Simulation summary

PBEsol+SOC predicts that CdTe ((001)-plane biaxial strain: +3%) has a theoretical E_g^dir of 0.223 eV. In the lab, unstrained CdTe (F-43m) shows a band gap of 1.4 eV (298 K, direct).
DFT-PBEsol gives cuprite-type Ag2O (at a pressure of 6 GPa) (remark: doubtful: the gap is so narrow that the bands may be crossed or inverted) a theoretical E_g^dir of 0.110 eV. In the lab, Ag2O (Pn-3m) at ambient pressure shows a band gap of 1.46 eV.